Simulation summary

compound  symmetry  functional  electron effective mass [m_e]
Mo2W2S7Te  P3m1  rev-vdW-DF2  0.45